Calculated properties

| formula | space group | system | method | remark | result |
|---|---|---|---|---|---|
| ZB GaAs | - | pair made of Li at an interstitial site and a substitutional Zn impurity at the Ga site, charge 0, C2v symmetry, local vibrational mode: the highest of 3 | PBEsol at r2SCAN's lattice | - | harmonic mode frequency ω (64-site supercell, Brillouin zone sampled at one point) 404 cm^-1 |
| RhAl | Pm-3m | Au migration by the vacancy mechanism, on Rh's site, paired with a vacancy of Rh | RPBE on r2SCAN geometries | not checked against measurements | solute–vacancy binding energy (positive = attractive) 0.35 eV |